Simulation summary

- Ti<sub>2</sub>CuPd<sub>5</sub> intermetallic [I4/mmm]: PBEsol (remark: doubtful: the cell and its end members may not have kept one structure) energy of mixing from TiPd3 and TiCu3 in the Pm-3m structure 4.308 meV/atom